gas-phase reaction LaCl3(NH3) → LaCl3 + NH3; a collision-limit estimate on ωB97M-V//PBE0-D3(BJ) (remark: not checked against measurements); upper limit of log10 k∞ (k∞ in s⁻¹) at 200 °C: 4.3; upper limit of log10 k∞ (k∞ in s⁻¹) at 300 °C: 6.6; upper limit of log10 k∞ (k∞ in s⁻¹) at 400 °C: 8.2
gas-phase reaction AlCl2(NEtMe) → AlCl2 + NEtMe; a collision-limit estimate on r2SCAN-D4//PBE0-D3(BJ) (remark: not checked against measurements); upper limit of log10 k∞ (k∞ in s⁻¹) at 200 °C: -19.7; upper limit of log10 k∞ (k∞ in s⁻¹) at 300 °C: -12.8; upper limit of log10 k∞ (k∞ in s⁻¹) at 400 °C: -8.1
the gas-phase reaction Mo(nPr)Cl5 → MoCl5 + nPr; a collision-limit estimate on r2SCAN-D4//PBE0-D3(BJ) (remark: not checked against measurements; at the collision or kT/h limit); upper limit of log10 k∞ (k∞ in s⁻¹) at 200 °C: 13.0; upper limit of log10 k∞ (k∞ in s⁻¹) at 300 °C: 13.1
gas-phase reaction In(OMe) → In + OMe; a collision-limit estimate on r2SCAN-D4//PBE0-D3(BJ) (remark: not checked against measurements; spin-orbit coupling is treated only roughly); upper limit of log10 k∞ (k∞ in s⁻¹) at 200 °C: -19.8; upper limit of log10 k∞ (k∞ in s⁻¹) at 300 °C: -13.6; upper limit of log10 k∞ (k∞ in s⁻¹) at 400 °C: -9.2
gas-phase reaction MoO2Cl2(NHMe2) → MoO2Cl2 + HNMe2; a collision-limit estimate on CCSD(T)//PBE0-D3(BJ) (remark: not checked against measurements); upper limit of log10 k∞ (k∞ in s⁻¹) at 200 °C: 8.0; upper limit of log10 k∞ (k∞ in s⁻¹) at 300 °C: 9.8; upper limit of log10 k∞ (k∞ in s⁻¹) at 400 °C: 11.2
the gas-phase reaction [IrCl(cod)]2 → 2 IrCl(cod), cod: 1,5-cyclooctadiene; a collision-limit estimate on r2SCAN-D4//PBE0-D3(BJ) (remark: not checked against measurements); upper limit of log10 k∞ (k∞ in s⁻¹) at 200 °C: -5.0; upper limit of log10 k∞ (k∞ in s⁻¹) at 300 °C: -0.4; upper limit of log10 k∞ (k∞ in s⁻¹) at 400 °C: 2.8
gas-phase reaction BMe2(nPr) → BMe2 + nPr; a collision-limit estimate on ωB97M-V//PBE0-D3(BJ) (remark: not checked against measurements); upper limit of log10 k∞ (k∞ in s⁻¹) at 200 °C: -27.0; upper limit of log10 k∞ (k∞ in s⁻¹) at 300 °C: -18.8; upper limit of log10 k∞ (k∞ in s⁻¹) at 400 °C: -13.0
gas-phase reaction ZrF3(OH) → ZrF2(OH) + F; a collision-limit estimate on CCSD(T)//PBE0-D3(BJ) (remark: not checked against measurements); upper limit of log10 k∞ (k∞ in s⁻¹) at 200 °C: -54.3; upper limit of log10 k∞ (k∞ in s⁻¹) at 300 °C: -41.8; upper limit of log10 k∞ (k∞ in s⁻¹) at 400 °C: -33.1
gas-phase reaction WCl5(OH) → WCl5 + OH; a collision-limit estimate on PBE0-D3(BJ) (remark: not checked against measurements; spin-orbit coupling is treated only roughly); upper limit of log10 k∞ (k∞ in s⁻¹) at 200 °C: -12.4; upper limit of log10 k∞ (k∞ in s⁻¹) at 300 °C: -7.2; upper limit of log10 k∞ (k∞ in s⁻¹) at 400 °C: -3.6
gas-phase reaction SiH3Cl → SiH3 + Cl; a collision-limit estimate on r2SCAN-D4//PBE0-D3(BJ) (remark: not checked against measurements); upper limit of log10 k∞ (k∞ in s⁻¹) at 200 °C: -32.0; upper limit of log10 k∞ (k∞ in s⁻¹) at 300 °C: -23.5; upper limit of log10 k∞ (k∞ in s⁻¹) at 400 °C: -17.5
the gas-phase reaction ReCp(CO)2(NH3) → ReCp(CO)2 + NH3; a collision-limit estimate on PBE0-D3(BJ) (remark: not checked against measurements); upper limit of log10 k∞ (k∞ in s⁻¹) at 200 °C: 0.0; upper limit of log10 k∞ (k∞ in s⁻¹) at 300 °C: 3.1; upper limit of log10 k∞ (k∞ in s⁻¹) at 400 °C: 5.2
gas-phase reaction TaCl5(NH2Me) → TaCl5 + MeNH2; a collision-limit estimate on ωB97M-V//PBE0-D3(BJ) (remark: not checked against measurements); upper limit of log10 k∞ (k∞ in s⁻¹) at 200 °C: 3.7; upper limit of log10 k∞ (k∞ in s⁻¹) at 300 °C: 6.2; upper limit of log10 k∞ (k∞ in s⁻¹) at 400 °C: 7.9
the gas-phase reaction Zr(NMe2)3(OtBu) → Zr(NMe2)3 + OtBu; a collision-limit estimate on r2SCAN-D4//PBE0-D3(BJ) (remark: not checked against measurements); upper limit of log10 k∞ (k∞ in s⁻¹) at 200 °C: -32.3; upper limit of log10 k∞ (k∞ in s⁻¹) at 300 °C: -23.2; upper limit of log10 k∞ (k∞ in s⁻¹) at 400 °C: -16.8
gas-phase reaction MgCl(NHMe) → MgCl + NHMe; a collision-limit estimate on PBE0-D3(BJ) (remark: not checked against measurements); upper limit of log10 k∞ (k∞ in s⁻¹) at 200 °C: -13.6; upper limit of log10 k∞ (k∞ in s⁻¹) at 300 °C: -8.1; upper limit of log10 k∞ (k∞ in s⁻¹) at 400 °C: -4.3
gas-phase reaction [PbF2]2 → 2 PbF2; a collision-limit estimate on ωB97M(2)//PBE0-D3(BJ) (remark: not checked against measurements); upper limit of log10 k∞ (k∞ in s⁻¹) at 200 °C: -1.0; upper limit of log10 k∞ (k∞ in s⁻¹) at 300 °C: 2.3; upper limit of log10 k∞ (k∞ in s⁻¹) at 400 °C: 4.6
gas-phase reaction Pd(iPr-fmd)2 → Pd(iPr-fmd) + iPr-fmd, iPr-fmd: N,N'-diisopropylformamidinato; a collision-limit estimate on ωB97M-V//PBE0-D3(BJ) (remark: not checked against measurements); upper limit of log10 k∞ (k∞ in s⁻¹) at 200 °C: -12.7; upper limit of log10 k∞ (k∞ in s⁻¹) at 300 °C: -6.6; upper limit of log10 k∞ (k∞ in s⁻¹) at 400 °C: -2.3